DFT results

According to DFT-HSE06, a substitutional strontium impurity at the gallium site (Sr_Ga) in monoclinic GaAl7N8 [Cm, no. 8] (ordered compound, μi set to the pure elements) (remark: a lower state may be missing; not checked against measurements) has a defect formation energy with EF halfway between the VBM and CBM of 3.27 eV, a favoured charge state with the Fermi energy at the middle of the band gap of -1 e, a formation energy at the VBM for charge state +2 of 3.74 eV, a formation energy at the VBM for charge state +1 of 3.91 eV, a formation energy at the VBM for charge state 0 of 4.53 eV and a formation energy at the VBM for charge state -1 of 5.88 eV. According to DFT-HSE06, a substitutional carbon impurity at the oxygen site (C_O) in distorted-rutile NbO2 [I4_1/a, no. 88] (16f position, 3-fold Nb coordination at mean distance 2.04 Å, μi set to the elemental phases) (remark: a lower state may be missing; not checked against measurements) has a defect formation energy with EF halfway between the VBM and CBM of 5.70 eV, a favoured charge state with the Fermi energy at the middle of the band gap of 0.00 e, a formation energy at the VBM for charge state 0 of 5.70 eV, a formation energy at the VBM for charge state -1 of 6.70 eV and a formation energy at the VBM for charge state -2 of 7.75 eV. According to rev-vdW-DF2 with HSE06 band edges, a gold interstitial (Au_i) in triclinic Ge4SeS3 [P-1, no. 2] (ordered compound, μi set to the pure elements) (remark: a lower state may be missing; not checked against measurements) has a defect formation energy with EF halfway between the VBM and CBM of 1.53 eV and a favoured charge state with the Fermi energy at the middle of the band gap of 1 e. According to rev-vdW-DF2 with HSE06 band edges, a substitutional chromium impurity at the indium site (Cr_In) in tetragonal InAlP2 [P-4m2, no. 115] (chemical potentials referenced to the elemental phases) (remark: not checked against measurements) has a defect formation energy with EF halfway between the VBM and CBM of 1.12 eV and a favoured charge state with the Fermi energy at the middle of the band gap of 0.00 e.